First-principles data

Calculations on LaPtAuGa2 [P4/nmm] with DFT (r2SCAN) yield a plasma energy of 4.6 eV, a root mean square Fermi speed of 0.56 ×10⁶ m/s, a coupling weighted logarithmic mean phonon energy of 7.6 meV, a coupling weighted root mean square phonon energy of 11 meV, a lambda times mean square phonon energy of 80 meV² and a phonon energy below which half of lambda lies of 7.3 meV.
With DFT (r2SCAN), we obtain for HfPdAs [P-62m] a plasma energy of 2.7 eV, a root mean square Fermi speed of 0.31 ×10⁶ m/s, a states of both spins at Fermi level of 0.49 per eV per atom, an electron phonon coupling lambda of 0.83, a transport electron phonon coupling of 0.82 and a phonon energy below which half of the transport coupling lies of 9.2 meV.